Simulation summary

crystal, space group, experimental value, theory, result
Tl2Nb3Br9, C2/m, -, HSEsol, calculated least direct gap 1.55 eV; density 5.73 g/cm³; energy above competing phases -20 meV/atom
GeSb2Se7, "P-1, triclinic", -, r2SCAN+rVV10, calculated least direct gap 0.60 eV
BaTiN2, P4/nmm, -, HSE06 hybrid DFT, calculated least direct gap 1.99 eV
Hg3BeS4, P31, -, r2SCAN+rVV10, calculated least direct gap 0.82 eV
BaMnCrO6, P21/c, -, r2SCAN+U, calculated least direct gap 2.11 eV
MnFeF6, "P-1, triclinic", -, r2SCAN+U, calculated least direct gap 1.34 eV
Li2AgF6, "P42/mnm, tetragonal", -, PBE0, calculated least direct gap 3.13 eV; density 3.78 g/cm³
defect chalcopyrite HgGa2Se4, -, "smallest direct gap = 1.95 eV (thiogallate, 300 K, optical), band gap = 1.95 eV (defect chalcopyrite, 298 K)", HSE06 hybrid DFT, calculated least direct gap 1.90 eV; calculated band gap with spin-orbit coupling 1.75 eV
NaLiTe, P4/nmm, -, HSE06 hybrid DFT, calculated least direct gap 3.12 eV
Sr4S3, "I-43m, cubic", -, r2SCAN meta-GGA, calculated least direct gap 0.32 eV
Sc3AsSe6, "C2/m, monoclinic", -, r2SCAN+rVV10, calculated least direct gap 1.55 eV
SrZnNiO3, Pmmm, -, r2SCAN+U, calculated least direct gap 2.06 eV
CuPt-type GaSb0.5As0.5, -, "GaSb0.5As0.5 (alloy, F-43m): band gap = 0.81 eV", HSE06 hybrid DFT, calculated least direct gap 0.10 eV
RbPaS3, I4/mcm, -, HSEsol, calculated least direct gap 2.19 eV; density 4.92 g/cm³
InAl2As3, "Imm2, orthorhombic", -, HSE06 hybrid DFT, calculated least direct gap 1.89 eV; density 4.43 g/cm³
SrLa2MnO6, "Cmcm, orthorhombic", -, HSE06 hybrid DFT, calculated least direct gap 2.78 eV; density 5.81 g/cm³